LiHTe in Pmc2₁ (+0.75% equibiaxial strain in (100)) was studied in HSE06@PBE, where its calculated smallest direct gap equals 2.744 eV.